{"compound": "RuSi2", "space_group": "I4/mcm", "method": "HSE06 hybrid DFT", "calculated band gap Eg [eV]": 0.0}
{"compound": "In2BiSbSe4", "space_group": "P2/m", "method": "HSE06 hybrid DFT", "calculated band gap Eg [eV]": 0.0}
{"compound": "Ti2PtPdSi2", "space_group": "Pmn2_1", "method": "r2SCAN meta-GGA", "calculated band gap Eg [eV]": 0.0}
{"compound": "K4SeTe", "space_group": "P4/mmm", "method": "evGW@r2SCAN", "calculated band gap Eg [eV]": 4.4}
{"compound": "NaZnAsO4 (sodium zinc arsenate)", "space_group": "I-4", "system": "+1% uniaxial strain along [100]", "method": "HSE06 hybrid DFT", "calculated band gap Eg [eV]": 5.0}
{"compound": "BaN2 (barium diazenide)", "space_group": "I4/mmm", "method": "DFT-LDA", "calculated band gap Eg [eV]": 0.0}
{"compound": "La4Y4BiSb3", "space_group": "I4mm", "method": "r2SCAN+SOC", "calculated band gap Eg [eV]": 0.0}
{"compound": "Cs3F2Br", "space_group": "P-3m1", "system": "-1.5% biaxial strain in the (10-10) plane", "method": "HSE12+SOC", "calculated band gap Eg [eV]": 5.7}
{"compound": "MgRh2Zn", "space_group": "Fm-3m", "system": "on the lattice of MgRh2Si", "method": "rMS-RPBEl", "calculated band gap Eg [eV]": 0.0}
{"compound": "BN (boron nitride)", "space_group": "Fmm2", "system": "+1.8% shear strain between [001] and [010]", "method": "BEEF-vdW", "remark": "doubtful: it relaxed to a cell whose proportions differ from the given one's by over 8%", "calculated band gap Eg [eV]": 4.1, "measured": "unstrained BN (hexagonal (α-BN), P63/mmc): band gap = 6.0 eV (approximate)"}
{"compound": "HgCd3S2Te2", "space_group": "P3m1", "system": "on the lattice of HgZn3S2Te2", "method": "HSE06 hybrid DFT", "calculated band gap Eg [eV]": 0.6}
{"compound": "ZrNiAgAl", "space_group": "P-3m1", "method": "r2SCAN+rVV10", "calculated band gap Eg [eV]": 0.0}
{"compound": "TiNb4CN4", "space_group": "P3m1", "method": "HSE06 hybrid DFT", "calculated band gap Eg [eV]": 0.0}
{"compound": "L10 MnRh", "space_group": "P4/mmm", "method": "HSE12", "calculated band gap Eg [eV]": 0.0}
{"compound": "BaCu2Si2N", "space_group": "I4/mmm", "method": "r2SCAN+SOC", "calculated band gap Eg [eV]": 0.0}
{"compound": "Al3PAsSb", "space_group": "C222", "system": "-2% uniaxial strain along [010]", "method": "HSE06 hybrid DFT", "calculated band gap Eg [eV]": 1.6}
{"compound": "InAl3Sb4", "space_group": "P-43m", "method": "HSE06 hybrid DFT", "calculated band gap Eg [eV]": 1.5}
{"compound": "MgZn3Se2Te2", "space_group": "P3m1", "system": "-1.2% biaxial strain in the (0001) plane", "method": "GGA-PBEsol", "calculated band gap Eg [eV]": 0.6}
{"compound": "ZrPdNiAl", "space_group": "F-43m", "method": "mBEEF", "calculated band gap Eg [eV]": 0.0}
{"compound": "HfTi2Te6", "space_group": "P-31m", "system": "-1% biaxial strain in the (0001) plane", "method": "rev-vdW-DF2", "calculated band gap Eg [eV]": 0.0}
{"compound": "LaAu2Si2", "space_group": "I4/mmm", "method": "vdW-DF2", "calculated band gap Eg [eV]": 0.0}
{"compound": "MgAlSiN3", "space_group": "P2_1", "method": "evGW0@r2SCAN", "calculated band gap Eg [eV]": 6.3}
{"compound": "Ag2SeO4", "space_group": "Fddd", "method": "r2SCAN0+SOC", "calculated band gap Eg [eV]": 3.0}
{"compound": "MgZrN2", "space_group": "I41/amd", "method": "DD-r2SCANH", "calculated band gap Eg [eV]": 1.8}